Calculated properties

Q: What does RPBE give for Ag substituting for Ni at the Σ3 (111)[1-10] symmetric tilt grain boundary in CsCl-type NiAl (one solute atom per 0.57 nm²) (remark: not checked against measurements)?
A: The lowest segregation energy, referenced to a substitutional site in bulk NiAl (negative values favour segregation) is -0.27 eV.